Within DFT-HSE06, the (110) surface of Cd4SnS5 (I4/mmm) (10.9 Å film) (remark: doubtful: it includes the strain energy of another functional's geometry) is found to have a γ_surf of 0.2 J/m².
Within N12, the Mn3Ga2Al2 (100) surface (C2/m) (12.1 Å film) (remark: doubtful: it includes the strain energy of another functional's geometry) is found to have a γ_surf of 2.0 J/m².
The (100) surface of BaAgSi (Immm) (8.9 Å film) was studied in r²SCAN+SOC (remark: doubtful: it includes the strain energy of another functional's geometry), where its γ_surf equals 0.8 J/m².
Within DFT-PBEsol, the (001) surface of Tl2CdGeS4 (I-42m) (13.0 Å film) is found to have a γ_surf of 0.8 J/m².
the ordered Cs0.75Na0.25Te (010) surface (Immm) (16.1 Å film) was studied in MACE-MPA-0 (machine-learned potential), where its γ_surf equals 0.3 J/m².
the MgSiO3 post-perovskite (110) surface (7.7 Å film) was studied in DFT-r2SCAN, where its γ_surf equals 1.8 J/m².
Within DFT (LDA), the Ir2Ni3 (10-11) surface (R-3m) (9.1 Å film) (remark: doubtful: it includes the strain energy of another functional's geometry) is found to have a γ_surf of 3.4 J/m².
Within DFT-PBEsol, the Hf4RuRh3 (100) surface (I4/mmm) (6.8 Å film) is found to have a γ_surf of 1.9 J/m².
Within PET-OMat-S (machine-learned potential), the (11-20) surface of Ti2AlC (R3m) (7.6 Å film) is found to have a γ_surf of 2.3 J/m².
Within HISS, the Sc2MoMn (110) surface (P4mm) (8.5 Å film) (remark: doubtful: it includes the strain energy of another functional's geometry) is found to have a γ_surf of 1.8 J/m².
The (11-20) surface plane of kotulskite (PdTe) (P63/mmc) (8.3 Å film) was studied in DFT-HSE06 (remark: doubtful: it includes the strain energy of another functional's geometry), where its γ_surf equals 0.4 J/m².
Within SG4, the (110) surface of ZrCu2In (Fm-3m) (9.0 Å film) (remark: doubtful: it includes the strain energy of another functional's geometry) is found to have a γ_surf of 1.7 J/m².